[HSE06 ΔSCF on r2SCAN geometries] amorphous InGaZnO_x (In/Ga/Zn molar ratio 3/1/1), In atom (with a share of the trapped electrons; neighbours O at 2.11, 2.24, 2.27 and 2.31 Å; nearest metal In at 2.85 Å; 1.9 Å from the defect) at an O vacancy (charge 0; the missing O was bonded to 4 In; nearest metals In at 1.9 Å, In at 2.0 Å, In at 2.6 Å, In at 2.6 Å and In at 3.6 Å) (remark: not checked against measurements; a learned potential made the glass): In 3d binding energy relative to the average for indium in the defect-free film = -0.10 eV
[PBE0-D3(BJ) on r2SCAN+rVV10 geometries] amorphous Y2O3, reaction Y-O + HF → Y-F + H-O of one molecule with one Y-O bond, at one 2.18 Å bond picked for a low product, with the attacked Y bonded to 6 O, and the leaving O to 3 Y at angles of 98° and 110° to the bond (remark: a learned potential made the glass): calculated band gap Eg at Γ of the pristine host (no molecule present) = 5.94 eV